At the r2SCAN+rVV10 level, the band of the antisymmetric C-H stretch of CH2 bonded to C and N (2 modes per cell) at the reacting site before the step O-H* + O-Hf(NEtMe)3* → (O)2Hf(NEtMe)2* + HNEtMe (earlier: Hf(NEtMe)4 binds at O-H and loses NEtMe as HNEtMe) on amorphous SiO$_{2}$ surface with 4.1 OH groups per nm² (supercell cross-section 1.5 nm²) (remark: not checked against measurements; one small patch, and a learned potential made the glass) shows an absolute IR intensity A per cell (E-field perpendicular to the surface) of 8.4 km/mol.
At the rev-vdW-DF2 level, the band of the Ge-H stretch of GeH bonded to Ge and two Si (one mode per cell) at the reacting site after the step SiH4(g) → SiH3* + H* (at the two atoms of one dimer (bare Ge and bare Ge)) on Si(001)-(2×1) slab with the remaining surface sites passivated by hydrogen (supercell cross-section 2.4 nm²) (remark: not checked against measurements; the product may have lower forms) shows an absolute IR intensity A per cell (E-field perpendicular to the surface) of 23 km/mol.